{"compound": "β-Ga2O3", "space_group": "C2/m, #12", "system": "vacancy–S complex (V_Ga–S_O), CN(Ga site) = 4 O at 1.84 Å on average, CN(O site) = 3 Ga at 1.87 Å on average, total moment 0 μ_B in the +3 charge state and 1 μ_B in the +2 charge state", "method": "DD-r2SCAN + one-dimensional multiphonon theory with HSE06 coupling", "remark": "it has rearranged away from the named sites; the same atoms are lower as another defect; one charge is never the lowest (negative U); one vibration describes it poorly; from an extrapolated curve; near or past the s-wave limit, so it only shows fast capture; such values missed their lab check badly, and real capture can be far faster", "electron capture cross section by direct multiphonon emission at 300 K for the defect in charge state +3 [cm²]": 4.3e-12}